Calculated properties

At the r2SCAN + T-matrix and Boltzmann transport level, Gd on a lattice site (GdC) in C [Fd-3m, no. 227] (q = -1, defect density 1×10²⁰ cm⁻³, without phonon-carrier scattering) (remark: this method missed its lab check on dopants that give free carriers) shows a mean phonon-defect scattering rate from the force-constant change alone (4 THz) of 4.6 ns⁻¹, a mean phonon-defect scattering rate from the force-constant change alone (6 THz) of 48 ns⁻¹, a mean phonon-defect scattering rate from the force-constant change alone (8 THz) of 630 ns⁻¹, a mean phonon-defect scattering rate from the force-constant change alone (12 THz) of 160 ns⁻¹, a mean phonon-defect scattering rate from the force-constant change alone (16 THz) of 170 ns⁻¹ and a mean phonon-defect scattering rate from the force-constant change alone (24 THz) of 140 ns⁻¹.
At the transition-state theory on rev-vdW-DF2//r2SCAN+rVV10 level, the reaction MoCl5 → MoCl4* + Cl* at a full inhibitor layer of CF3COOH (bound by CF3COOH → C2OF3* + O* + ½ H2; 3.9 per nm²) on bare (110) face of molybdenum (A = 1.54 nm², P = 10 Pa) (remark: not checked against measurements; a product has no bond to the surface, and might desorb; from a constrained structure, not a true saddle; the inhibitors move aside, over an unknown barrier; the product can fall back, so it assumes a further step that takes 1 s; with estimated vibrations) shows a log10 of the net rate per site in s⁻¹, ignoring competing reactions (250 °C) of -2.7, a log10 of the net rate per site in s⁻¹, ignoring competing reactions (400 °C) of -5.3 and a log10 of the net rate per site in s⁻¹, ignoring competing reactions (550 °C) of -6.9.
At the PBE0-D3(BJ)/SMD//B3LYP-D4 level, the cleavage of the Si–N bond of the silicon nitride cluster model Si(OH)F2-NHSiH3 by H3PO4 in aqueous solution (associative pathway, 3 additional explicit waters, etchant concentration 1 mol/L) (remark: this method missed its lab check; ωB97M-V's Si-N barriers are far below those from measured etch rates) shows a Gibbs energy barrier at 25 °C (largest rise from the reactants or any minimum reached first) of 27.3 kJ/mol and a log10 of the Eyring rate per bond in s⁻¹ (25 °C, 1 mol/L of etchant) of 8.0.
At the DFT (r2SCAN) level, a Zn atom (bonded to 5 O; 3.36 Å from the defect) at interstitial H (charge -1; as H on metal; nearest metals Ga at 1.5 Å, Ga at 2.3 Å, Zn at 2.5 Å, Zn at 3.0 Å and Ga at 3.1 Å) in amorphous phase of In-Ga-Zn-O with 1:1:4 cation stoichiometry (remark: such values missed their lab check; a learned potential made the glass; usually not the lowest form at this charge) shows a quadrupole coupling C_Q of ⁶⁷Zn of -18.8 MHz and a field-gradient asymmetry η of 0.30.
According to HSE06 on r2SCAN+rVV10 geometries, a slab model of the orthorhombic Pbcn ZrO2 (101) surface (free-standing, 3 cation layers) (bare slab, Miller indices for a 5.0 × 5.6 × 5.2 Å cell) (remark: not checked against measurements; the Pbcn crystal isn't quite a minimum; the film left that phase as it relaxed, and what it became depends on the search) has an excess energy per surface area (mean of both faces, relative to the crystal) of 1.131 J/m², an energy relative to the bulk monoclinic (P21/c) phase of 1066.1 meV per cation and a magnitude of the difference between its faces' vacuum levels of 0.09 eV.
According to LC-ωPBE-D3(BJ)/SMD//B3LYP-D4, Ge–H bond breaking by F⁻ attack on Ge(SiH3)(OH)2-H in water (cluster model for SiGe) (associative pathway, 3 additional explicit waters, etchant concentration 1 mol/L) (remark: this method missed its lab check; no saddle was found, so a constrained structure stands in for it; in ωB97M-V/SMD it lies below a neighboring minimum, so is no barrier from that side) has a Gibbs energy of the second transition state relative to the separated reactants (Ge-H breaks, 25 °C) of 135.9 kJ/mol.
At the DFT (LDA) level, the polar Pca2₁ phase of HfO2 with 3.12 cat.% Te (fully relaxed, one Hf31TeO64 special quasirandom structure (SQS), single-domain, x_1 along the long axis and x_3 along P, with P referenced to fluorite) (remark: not checked against measurements) shows a piezoelectric constant e33 of -1.34 C/m², a piezoelectric constant e31 of -1.32 C/m², a piezoelectric constant e32 of -1.32 C/m², a piezoelectric constant e15 of -0.19 C/m² and a piezoelectric constant e24 of 0.67 C/m².
At the r2SCAN+rVV10 level, antipolar orthorhombic (Pbca) Hf0.5Zr0.5O2 with Er on 12.5% of the cation sites and compensating vacancies on 3.12% of the O sites (stress-free, one quasi-random Hf14Zr14Er4O62 cell) shows a mean Bader charge of Er of 2.21 e, a mean Bader charge of Hf of 2.72 e, a mean Bader charge of Zr of 2.68 e and a mean Bader charge of O of -1.36 e.
According to PBEsol + SOC + Landauer transport, the (20-23)[1-210] symmetric tilt grain boundary in hcp Os (remark: the same calculation in r2SCAN missed its lab check) has a specific resistance of 0.798 fΩ m², a mean electron reflection probability of 52.0 % and a Landauer conductance per area of 0.6517 ×10¹⁵ S/m².
According to ωB97M-V//ωB97X-D3(BJ), the gas-phase EI fragmentation pathway SiCl(SH) + e⁻ → Si(SH) + Cl⁺ + 2e⁻ (remark: not checked against measurements) has a thermochemical threshold energy at 0 K of 17.42 eV.
At the HSE06 on r2SCAN geometries level, iron interstitial at the extrinsic Frank partial in Si [Fd-3m, no. 227] (Burgers vector 1/3⟨111⟩, line along ⟨110⟩, fault plane (111), core structure: 5/7 ring, with every atom fourfold, one defect per 15.4 Å of line) (remark: the same calculation in r2SCAN missed its lab check) shows a binding energy to the dislocation (positive if they attract, Fermi level 0.19 eV above the valence band) of 0.51 eV and a binding energy to the dislocation (positive if they attract, Fermi level 0.8 eV above the valence band) of 0.46 eV.
At the DFT (r2SCAN) level, a Ga atom (bonded to 4 O; to 5 O without the defect; 3.92 Å from the defect) at interstitial H (charge +1; as a hydroxyl; nearest metals Zn at 2.2 Å, Zn at 2.4 Å, In at 2.5 Å, Ga at 2.7 Å and Ga at 2.8 Å) in non-crystalline InGaZnO4 (remark: not checked against measurements; a learned potential made the glass; without the cell's charged background, about 0.2 eV higher per unit of positive charge; with the core hole its sign may differ) shows an initial-state Ga 1s binding-energy shift (relative to its element's mean in the defect-free film) of 0.48 eV and an initial-state Ga 1s binding-energy shift (relative to the same atom without the defect) of 0.36 eV.
According to rev-vdW-DF2, the TiF/TiSi2(021) adsorption system (C49 phase, Si outermost layer, axes ordered a < c < b) has a shortest bond from adsorbate Ti to surface Si of 2.52 Å, a shortest bond from adsorbate Ti to surface Ti of 2.89 Å and a Ti-F bond length within the adsorbate of 1.79 Å.
According to DD-PBE0, interstitial O in amorphous In-Zn oxide (In:Zn = 2:1) (at a site where it rests at charge 0 as a peroxide ion, with O bonded to In at 2.26 Å, In at 2.31 Å, In at 2.34 Å, and O bonded to In at 2.22 Å, In at 2.33 Å, Zn at 2.47 Å, Fermi level at the conduction band minimum, against ½O2) (remark: a learned potential made the glass; not checked against measurements, and a related check on crystals missed; one site in one model) has a formation energy (charge 0) of 0.53 eV and a formation energy (charge -2) of -1.29 eV.
According to hybrid DFT (HSE06), Ga on the Al site (GaAl) in wurtzite AlN [P6_3mc, no. 186] (most favourable atomic arrangement for each defect charge) (remark: not checked against measurements) has a change in formation energy at a hydrostatic volume change of -1.5% (charge 0) of 41 meV, a change in formation energy at a hydrostatic volume change of +1.5% (charge 0) of -39 meV, a change in formation energy at -2% biaxial strain in the (001) plane (charge 0) of 60 meV, a change in formation energy at +2% biaxial strain in the (001) plane (charge 0) of -55 meV, a change in formation energy at -1% strain under uniaxial stress along [100] (charge 0) of 10 meV and a change in formation energy at +1% strain under uniaxial stress along [100] (charge 0) of -10 meV.
At the r2SCAN+rVV10 level, a free-standing Hf0.5Zr0.5O2 slab (parent phase: polar orthorhombic Pca21, orientation: (011), cation layers: 8) (polar axis c, Hf and Zr in alternate planes, at +3% biaxial strain, bare, faces named by its polarization as cut) (remark: not checked against measurements; the film left that phase as it relaxed, and what it became depends on the search; the k-mesh can miss a band edge) shows an ionisation energy (polarization's positive face) of 6.31 eV, an ionisation energy (polarization's negative face) of 6.32 eV, an electron affinity (polarization's positive face) of 1.99 eV, an electron affinity (polarization's negative face) of 2.00 eV and a theoretical band gap (counting any surface states) of 4.3 eV.